{"formula": "orthorhombic bismuth metasilicate", "sg": "#36", "xc": "HSE06", "calculated minimum direct band gap [eV]": 4.04, "calculated band gap including spin-orbit coupling [eV]": 3.68}
{"formula": "FeBe3", "sg": "#221", "xc": "r2SCAN", "K0 [GPa]": 154}
{"formula": "Y2Zr3Ge4", "sg": "Pnma", "xc": "r2SCAN", "shear modulus G [GPa]": 65, "Young's modulus (Y) [GPa]": 161}
{"formula": "Cu2BeSiTe4", "sg": "#82", "xc": "r2SCAN", "magnetization M [μB/atom]": 0.00}
{"formula": "BaZn2O3", "sg": "#139", "xc": "r²SCAN+rVV10", "magnetization M [μB/atom]": 0.00}
{"formula": "Rh3Cu5", "sg": "#166", "xc": "r2SCAN", "E_f [eV atom⁻¹]": 0.05}
{"formula": "Sc6GeS5", "sg": "#12", "case": "(10-1) surface plane", "xc": "r2SCAN", "r²SCAN adsorption energy E_ads of molecularly adsorbed NH3 [eV]": -0.92}
{"formula": "CaRhCu", "sg": "Pnma", "xc": "r²SCAN+rVV10", "E_f [eV atom⁻¹]": -0.14}